First-principles data

Q: What does r2SCAN+rVV10 give for a loss peak (mostly the wag of NH2 bonded to two Si) in the infrared difference spectrum (after less before, reacting groups only, field normal to the surface, 20 cm-1 line width) of the step N-MoCl4* + NH3 → N-MoCl3(NH2)* + HCl (earlier: MoCl5 binds at N-H and loses Cl as HCl; one surface proton had also moved) on β-Si3N4(0001) with 6.0 NH2 and 6.0 NH per nm² (1.5 nm² cell) (remark: not checked against measurements; the product may have lower forms)?
A: The per-cell reduction in infrared intensity IIR, from peak height as a single-line equivalent is 8.5 km/mol.

Q: What does scalar-relativistic r2SCAN give for an isolated system of one neutral antimony atom and one neutral iridium atom (lowest electronic state found, classical scattering by the repulsive part of the potential, Sb striking Ir at rest, by laboratory energy) (remark: not checked against measurements)?
A: The stopping cross section due to elastic nuclear collisions at 163 eV is 438 eV Å², the stopping cross section due to elastic nuclear collisions at 490 eV is 872 eV Å², the stopping cross section due to elastic nuclear collisions at 1633 eV is 1680 eV Å² and the stopping cross section due to elastic nuclear collisions at 4900 eV is 2840 eV Å².

Q: What does r2SCAN on HSE06 geometries give for a vacancy of Si in HfSiO4 [I41/amd] (charge -1, spin 1/2, about C1 symmetry, nucleus: O with 1 O at 1.31 Å, part of the defect and with the most spin) (remark: in a test radical the isotropic part was over 25% off the all-electron value)?
A: The Fermi contact hyperfine coupling a_iso of ¹⁷O is -98.2 MHz and the ¹⁷O axial hyperfine parameter b with A∥ = a + 2b is -114 MHz.

Task: estimate the ωB97M-V//ωB97X-D3(BJ) result for the gas-phase dissociation CF2BrCF2Br⁻ → CF2BrCFBr⁻ (as loosely held pieces) + F (parent molecule: 1,2-dibromotetrafluoroethane) (remark: not checked against measurements).
Answer: reaction energy for dissociation at 0 K 3.22 eV

Q: What does PBEsol ΔSCF on r2SCAN+rVV10 geometries give for a C atom (in C2H9N2Si; bonded to 3 H and Si; one of 2 alike) of the adsorbed product of the step O-SiMe2(NMe2)* + N2H4 → O-SiMe2(NHNH2)* + HNMe2 (earlier: SiMe2(NMe2)2 binds at O-H and loses NMe2 as HNMe2) on (101)-oriented α-cristobalite SiO2 with a single-silanol surface concentration of 4.9 × 10¹⁴ cm⁻² (coverage 0.61 per nm²) (remark: its lab check passed, but had no case like this; the product may have lower forms)?
A: The C 1s BE (vs. E_vac of the adsorbate-free surface, one-point calibration to experiment) is 290.11 eV.

Q: What does DD-r2SCAN give for a substitutional Tc impurity at the Zr site (TcZr) in baddeleyite (zirconium dioxide) (in its lowest form at each charge) (remark: the supercell may bias an open shell's anisotropy; not checked against measurements)?
A: The lowest principal elastic dipole moment at charge 0 (positive sign: defect expands the lattice) is -9.7 eV, the intermediate eigenvalue of the elastic dipole tensor in charge state 0 (positive for lattice expansion) is -1.7 eV and the largest principal value of the elastic dipole tensor in charge state 0 (positive for lattice expansion) is 2.4 eV.

Q: What does RPBE//rev-vdW-DF2 give for the reaction CH2C(C)CHO* + O* → CH2C(C)CO* + OH* on Ru(10-15) (remark: not checked against measurements)?
A: The ΔE_rxn (species adsorbed separately) is 0.52 eV.

Task: estimate the scalar-relativistic r2SCAN result for an isolated system of one neutral oxygen atom and one neutral barium atom (lowest electronic state found, spin-unrestricted).
Answer: difference between the numbers of majority- and minority-spin electrons at 0.7 Å 0.00, difference between the numbers of majority- and minority-spin electrons at 0.8 Å 0.00, difference between the numbers of majority- and minority-spin electrons at 0.9 Å 0.00, difference between the numbers of majority- and minority-spin electrons at 1 Å 0.00, difference between the numbers of majority- and minority-spin electrons at 1.1 Å 0.00 and difference between the numbers of majority- and minority-spin electrons at 1.2 Å 0.00